Simulation summary

r²SCAN+rVV10 on rescaled PBEsol geometries gives molybdenum as a solute on the (100) face of Cu [#225] (unreconstructed, with the step along [011], on the vicinal (9 -1 1) surface with terraces 11.4 Å wide, one Mo per 7.6 Å of step, with Mo in place of a top-layer Cu atom in the terrace's middle) (remark: relaxed with another moment than this method's) a magnetic moment of Mo of 2.6 μB.

RPBE on rescaled PBEsol geometries gives the solute Mo on the (0001) surface of Ru [P63/mmc] (unreconstructed, with the A step (close-packed, with a square microfacet), on the vicinal (01-19) surface with terraces 10.5 Å wide on average, between A and B steps in turn, one Mo per 8.1 Å of step, with Mo as an adatom on the terrace, in an hcp hollow) a magnetic moment of Mo of 0.0 μB.

r2SCAN meta-GGA predicts that Mo migration by the vacancy mechanism in Ti2N [P42/mnm] (on Ti's site, paired with a vacancy of Ti) has a magnetic moment of Mo (in the lowest state) of 0.0 μB, a relaxation volume (in the lowest state) of -3.9 Å³ and a shortest Mo-N distance (in the lowest state) of 2.10 Å.

optB86b-vdW on r²SCAN geometries gives molybdenum diffusing by the vacancy mechanism in ZrB2 [#191] (on Zr's site, paired with a vacancy of Zr) a magnetic moment of Mo (at the transition state) of 0.07 μB.

r2SCAN meta-GGA gives Mo migration by the interstitial mechanism in Ti5Si3 [P63/mcm] a magnetic moment of Mo (in the lowest state) of 0.0 μB, a relaxation volume (in the lowest state) of 17.2 Å³, a shortest Mo-Ti distance (in the lowest state) of 2.58 Å and a shortest Mo-Si distance (in the lowest state) of 2.79 Å.